Simulation summary

formula & system & functional & remark & ligand-uptake reaction energy [eV] \\
\hline
fluorinated monoclinic HfO2(-111), with 18.3 F per nm² & reaction Hf* + NH3(g) → Hf(NH3)* at a top Hf atom (originally bonded to 6 F; already out on the surface, 6.3 Å from its lattice site), in a rebuilt form of the surface, 1.31 nm² cell & HSE06-D3(BJ)//r2SCAN+rVV10 & not checked against measurements; the surface has many rebuilt forms, and lower ones may exist; the surface is metastable, as it has a lower form & -1.42 \\